With HSEsol, we obtain for potassium azide (R-3m) a lowest optical phonon at the zone centre (negative if imaginary) of 129.5 cm⁻¹.
With rVV10, we obtain for TiSn$_{3}$S$_{5}$Se$_{3}$ (P3m1) an elastic constant C33 of 36.25 GPa, an elastic constant C44 of 8.03 GPa and a Poisson's ratio (Hill average) of 0.276.
With PET-MAD-S 1.6 (machine-learned potential), we obtain for ordered In$_{0.4}$Ga$_{0.4}$Al$_{0.2}$As (R3m) (remark: without LO-TO splitting) a highest zone-center phonon of 367 cm⁻¹.
With HSE, we obtain for KGaC (P63/mmc) a volume of 18.1 Å³ per atom.
Calculations on ordered V$_{2}$In$_{0.5}$Ga$_{0.5}$ (C2/m) with r²SCAN yield a computed band gap of 0.00 eV.
Calculations on InAl$_{2}$N$_{3}$ (I-4m2) (at 5 GPa) with ωB97X yield a computed band gap of 8.26 eV.
Calculations on KBaAgVSe$_{4}$ (I-4) with PET-OMat-S (machine-learned potential) yield a formation energy of -0.98 eV per atom.
With MS-B86bl, we obtain for NiPtAu$_{8}$ (P4/m) a volume of 16.2 Å³ per atom.
With GGA-PBEsol, we obtain for Rb2ZnGeS4 (I-42m, tetragonal) a lowest optical phonon at the zone centre (negative if imaginary) of 55.21 cm⁻¹, a mean electronic relative permittivity of 4.744, a long-wavelength refractive index (mean over directions) of 2.178 and a birefringence (extraordinary less ordinary index) of 0.277.
With GGA-PBEsol, we obtain for Cs$_{2}$NaInF$_{6}$ (Fm-3m) a formation energy of -2.76 eV per atom.
Calculations on SrInN (P4/nmm) with HSE12s yield a computed band gap of 0.00 eV.
With r2SCAN+rVV10, we obtain for rhenium nitride tetrachloride (I4) (at 4 GPa) (remark: without LO-TO splitting) a highest zone-center phonon of 1032 cm⁻¹.
With PET-OMAD-S (machine-learned potential), we obtain for Al6As5Sb (P-4m2) (remark: without LO-TO splitting) a highest zone-center phonon of 378 cm⁻¹.
Calculations on fcc calcium (Fm-3m) (+3% uniaxial strain along [111]) with GGA-PBEsol yield a density of states within about 0.2 eV of the Fermi level of 1.233 states/eV per atom, a mean Fermi velocity of 3.689 10⁵ m/s, a Drude plasma energy (mean over directions) of 4.087 eV, a Drude plasma energy (in the basal plane) of 4.104 eV, a Drude plasma energy (along c) of 4.054 eV and a resistivity times mean free path, ρλ (mean over directions) of 12.20 10⁻¹⁶ Ω m².
With PET-OMat-S+D3(BJ) (machine-learned potential), we obtain for CsSnTeS$_{2}$ (P1) a formation energy of -0.68 eV per atom.
Calculations on Al$_{3}$BNP$_{3}$ (Cm) with DFT-LDA (remark: doubtful: the gap is so narrow that the bands may be crossed or inverted) yield a computed smallest direct gap of 0.130 eV.
With rev-vdW-DF2, we obtain for Pd$_{4}$AuSn (C2/m) a density of states within about 0.2 eV of the Fermi level of 0.427 states/eV per atom.
With PBEsol+SOC, we obtain for FePt3 (I4/mmm) a density of states within about 0.2 eV of the Fermi level of 1.036 states/eV per atom, a largest spin moment on one atom of 3.102 μB and a largest orbital moment on one atom, in size of 0.097 μB. Experiment gives FePt3 (Cu3Au type, Pm-3m) an ordered moment of 3.3 μB (for Fe, 0 K, saturation moment).
Calculations on ordered ZnS$_{0.5}$Se$_{0.25}$Te$_{0.25}$ (C2/m) with HSE (remark: doubtful: it includes the strain energy of another functional's geometry) yield a formation energy of -0.49 eV per atom.
With GGA-PBEsol, we obtain for AuIn$_{2}$ (C2/c) a mean distance from the In site to its 5 nearest neighbours of 2.935 Å.
Calculations on K$_{2}$BeO$_{2}$ (I4/mmm) with DFT-LDA yield a formation energy of -1.95 eV per atom.
Calculations on WIrTiAl (F-43m) (on the lattice of NbIrTiAl) with HISS (remark: without LO-TO splitting) yield a highest zone-center phonon of 314 cm⁻¹.
With DFT-LDA, we obtain for NiAu$_{2}$AgIn (P3m1) (remark: doubtful: it includes the strain energy of another functional's geometry) a formation energy of 0.03 eV per atom.
With WC, we obtain for Rb$_{4}$I$_{3}$BrF$_{4}$ (Amm2) a computed band gap of 1.39 eV.